First-principles data

Compound  Symmetry  Case  Functional  Remark  Result
ordered Ga₀.₅Al₀.₅P  Cm  -  PBE  -  average volume per atom 21 Å3/atom
rock-salt cesium bromide  Fm3̄m  -1.5% biaxial strain in the (001) plane  r2SCAN  -  strain energy per atom 2.468 meV per atom; average in-plane normal stress (+ tensile, − compressive) -0.540 GPa
AlB2-type Ni₂Th  -  on the lattice of ThCu2  LDA  -  density of electronic states g(E) within roughly 0.2 eV on either side of the Fermi level 1.137 states/eV per atom; mean magnitude of the group velocity on the Fermi surface 2.682 10⁵ m/s; highest spin moment of any atom 0.000 Bohr magnetons
HfNF  F4̄3m  -  PBEsol  without LO-TO splitting  highest-frequency Γ mode without LO–TO splitting 540 cm⁻¹
nickel trialuminide  R3̄m  -  PET-OMat-S (machine-learned potential)  -  average volume per atom 14 Å3/atom
ordered TaWSe₃.₅Te₀.₅  P1  +1.6% uniaxial strain along [001]  rev-vdW-DF2  doubtful  density of electronic states g(E) within roughly 0.4 eV on either side of the Fermi level 0.478 states/eV per atom
Ta3WS8  Imm2  -  PET-OMAD-S (machine-learned potential)  doubtful: it includes the strain energy of another functional's geometry  formation energy per atom -1.1 eV atom⁻¹
ordered PbS₀.₂₅Se₀.₅Te₀.₂₅  C2/m  +2% uniaxial strain along [010]  PBEsol  -  average volume per atom 29 Å3/atom